Simulation summary

clean m-HfO2(001), Si atom (in C3H10NSi; bonded to N and 3 C) of reacted SiMe3(NHSiMe3) (split into C3H10NSi (on Hf) and C3H9Si (on O)), coverage 0.95 per nm²
functional: HSE06 ΔSCF on r2SCAN+rVV10 geometries
remark: its lab check passed, but had no case like this; the surface is metastable, as it has a lower form; other products may be lower
EB(Si 2p3/2) (adsorbate-free surface E_vac = 0, calibrated to one experimental line): 105.75 eV

amorphous In-Ga-O with In:Ga = 2:1, O atom (neighbours Ga at 1.86 Å (which has 4 O), In at 2.25 Å (5 O), In at 2.35 Å (6 O), In at 2.41 Å (6 O); 2.4 Å from the defect) at an O vacancy (charge 0; the missing O was bonded to 1 In and 2 Ga; nearest metals Ga at 1.7 Å, Ga at 2.0 Å, In at 2.4 Å, In at 2.9 Å and Ga at 3.7 Å)
functional: DFT (r2SCAN)
remark: such values missed their lab check; a learned potential made the glass; it may ionize in a larger cell; the sign means little, as η is near 1
¹⁷O C_Q: -3.57 MHz
asymmetry parameter of the nuclear quadrupole interaction: 0.94

polar orthorhombic (Pca21) Hf0.5Zr0.5O2 with La on 9.38% of the cation sites and V on 9.38% of the cation sites, stress-free, one quasi-random Hf13Zr13La3V3O64 cell
functional: r2SCAN+rVV10
remark: not checked against measurements; the polar phase is strongly distorted
ε∞ (mean): 5.04

gaseous GeMe3(acac), name: (acetylacetonato)trimethylgermane
functional: G0W0@ωB97X-D3(BJ)//ωB97X-D3(BJ)
binding energy of occupied level 7 counted down from the HOMO, degenerate levels counted once: 12.8 eV
binding energy of occupied level 8 counted down from the HOMO, degenerate levels counted once: 13.2 eV
binding energy of occupied level 9 counted down from the HOMO, degenerate levels counted once: 13.5 eV
binding energy of occupied level 10 counted down from the HOMO, degenerate levels counted once: 13.6 eV
binding energy of occupied level 11 counted down from the HOMO, degenerate levels counted once: 13.9 eV
binding energy of occupied level 12 counted down from the HOMO, degenerate levels counted once: 14.3 eV

4H-carborundum in P63mc, hexagonal, pair made of substitutional boron on the carbon site and substitutional vanadium on the silicon site, 4H polytype, charge -1, spin 1/2, on the quasi-cubic site of C and the quasi-cubic site of Si, about Cs symmetry, nucleus: V with 3 C at 1.97 to 1.98 Å and 1 B at 2.00 Å, part of the defect and with the most spin
functional: r2SCAN on HSE06 geometries
remark: transition-metal guests' couplings missed their lab check; a mean over unlike nuclei or directions; sensitive to the k-mesh; the orbital term is left out, and may be large
isotropic hyperfine constant a_iso of vanadium-51: -2.54 MHz
⁵¹V anisotropic hyperfine coupling constant b (A∥ = A_iso + 2b): -74.5 MHz

bare Ta(110) substrate, ordered monolayer of the alkyne C8H6 (R-C≡CH → RCC* + ½ H2, R = phenyl), 4.35 molecules per nm², 2 per cell
functional: r2SCAN+rVV10 on rev-vdW-DF2 geometries
remark: not checked against measurements
monolayer formation energy per molecule from the uncoated substrate and the vapor (negative values favorable): -4.67 eV
bare-surface work function Φ0: 5.00 eV

amorphous Ga-Zn-O with Ga:Zn = 1:5, O atom (bonded to 4 Zn; 3.05 Å from the defect) at an O vacancy with one H 2.5 Å away (charge -1; as H on metal; the missing O was bonded to 1 Ga and 3 Zn; the metals nearest to the vacant site are Ga at 1.6 Å, Zn at 1.6 Å, Zn at 1.7 Å, Zn at 2.5 Å and Ga at 3.2 Å)
functional: LAK on r2SCAN geometries
remark: such values missed their lab check; a learned potential made the glass; metals trap two of the electrons, and in HSE06 such forms are almost never as stable as charge +1
¹⁷O C_Q: -1.17 MHz

HfSiO4 (hafnium(IV) silicate) in I41/amd, tetragonal, pair made of substitutional lanthanum on the hafnium site and antisite silicon on the hafnium sublattice, charge -1
functional: DFT (r2SCAN)
remark: such values missed their lab check
initial-state O 1s core-level shift ΔEB with respect to the perfect crystal for the atom at 3.1 Å from the defect centre: -0.48 eV
initial-state O 1s core-level shift ΔEB with respect to the perfect crystal for the atom at 3.2 Å from the defect centre: 0.31 eV
initial-state O 1s core-level shift ΔEB with respect to the perfect crystal for the atom at 3.4 Å from the defect centre: 0.45 eV
initial-state O 1s core-level shift ΔEB with respect to the perfect crystal for the atom at 3.5 Å from the defect centre: -0.48 eV
initial-state O 1s core-level shift ΔEB with respect to the perfect crystal for the atom at 3.6 Å from the defect centre: -1.00 eV
O 1s binding energy shift from the defect-free crystal in the initial-state approximation, for one atom 3.7 Å from the defect centre (lower value of 2 site types at this distance): -1.26 eV

bare RuO2(110), ordered monolayer of the thiol C6H6S (R-SH → RS* + H*, R = phenyl, H* on a surface anion), 3.4 molecules per nm², 2 per cell
functional: BEEF-vdW on rev-vdW-DF2 geometries
remark: not checked against measurements; r2SCAN+rVV10's magnetism here may be an artefact; without spin, though the layer may be magnetic
monolayer formation energy per molecule from the uncoated substrate and the vapor (negative values favorable): -1.72 eV

cubic aluminium arsenide, antisite aluminum on the arsenic sublattice, net spin 0 μB at charge +4 and 1 μB at charge +3
functional: r2SCAN + one-dimensional multiphonon theory with HSE06 coupling
remark: one charge is never the lowest (negative U); one charge would lose its carrier to a band; the repulsion is overstated; such values missed their lab check badly, and real capture can be far faster
direct non-radiative multiphonon capture cross-section for holes at 300 K, defect initially in charge state +3: 6.7e-22 cm²

oxygen vacancy close to the interface between amorphous SiO2 and (-201) β-Ga2O3, 3.0 Å into the β-Ga2O3 from interface 2, at a site bonded to 4 Ga
functional: TASK
remark: one site in one model; includes a wider rearrangement of the stack; not converged with the cell's size; the same calculation in HSE06 missed its lab check
ε(+2/0) − E_VBM(β-Ga2O3): 3.11 eV

InAs (F-43m) with Sb replacing 1.56% of the As atoms (2.8×10²⁰ cm⁻³), periodic array of neutral dopants, at the undoped r2SCAN+rVV10 lattice, no spin-orbit coupling
functional: LAK on r2SCAN geometries
remark: not checked against measurements
folding-corrected conduction band slope dE/dk relative to the undoped band's, at the energy one electron per dopant would fill up to: 1
fraction of spectral weight remaining in the unfolded conduction band at the one-electron-per-dopant filling level: 99 %
proportion of conduction-band wavefunction weight on Sb sites at EF assuming one electron per dopant: 0.5 %
CB weight on replaced host atom (undoped, at EF for n = N_dopant): 0.6 %

gaseous Hf(NHMe)(NMe2)3, name: tris(dimethylamido)(methylamido)hafnium
functional: binary-encounter-Bethe (BEB) theory on G0W0 levels//ωB97X-D3(BJ)
remark: not checked against measurements
maximum of the total ionization cross section σ_ion(E) for electron collisions: 37.9 Å²
incident electron energy at maximum ionization cross section: 72 eV

zinc-blende AlN co-doped with 8.33% Si on the cation sublattice and 8.33% C on the anion sublattice, stress-free, one quasi-random Al44Si4C4N44 cell
functional: r2SCAN+rVV10
average Bader charge per Al atom: 2.49 e
average Bader charge per Si atom: 3.04 e
average Bader charge per C atom: -3.01 e
average Bader charge per N atom: -2.49 e

amorphous Mo36Si54C10 (a-Mo36Si54C10), melt-quenched, atoms at rest
functional: r2SCAN + Kubo-Greenwood on PBEsol geometries
remark: this method missed its lab check on glasses; glasses richer in Si come out far too low; some light atoms bonded to each other; a learned potential made the glass
resistivity at 0 K: 300 μΩ·cm

amorphous SiO2 with free OH at a surface density of 1.4 groups/nm², one impact of a neutral 50 eV Ar atom, incident at 75° from the normal, on a line that passes 1.09 Å from O 0.7 Å below the top and 0.87 Å from Si 1.7 Å below the top, slab at 0 K, depths below the host's highest atom, negative above it
functional: r2SCAN molecular dynamics
remark: the total energy wasn't well conserved; one trajectory, not a mean; a learned potential made the glass
Ek(slab) after 179.8 fs: 8.51 eV
Ek(slab) after 341.8 fs: 9.93 eV